Calculated properties

r2SCAN + SOC predicts that CsK<sub>3</sub>As<sub>2</sub>O<sub>5</sub> (space group Cm) has a r2SCAN-calculated gap including spin-orbit effects of 3.55 eV. r2SCAN meta-GGA predicts that Ca3AuN (space group Pm-3m) has a compression modulus of 60 GPa. r2SCAN meta-GGA predicts that Ca<sub>5</sub>Ge<sub>2</sub>N<sub>6</sub> (space group C2/m) has an average QTAIM charge of Ca of 1.48 e, an average QTAIM charge of Ge of 1.81 e and an average QTAIM charge of N of -1.84 e. r2SCAN + SOC predicts that Cs2HgSiCl6 (space group Fm-3m) has a spin splitting ΔE<sub>VB</sub> of 0.00 meV, a valence-band spin-splitting coefficient α of 0.00 eV Å, a SOC-induced conduction-band spin splitting of 0.00 meV and a conduction-band spin-splitting coefficient α of 0.00 eV Å.